Calculated properties

compound, space group, theory, highest polar longitudinal optical phonon frequency [cm⁻¹]
Sr6Te5Se, C2/m, r2SCAN and r2SCAN+rVV10, 174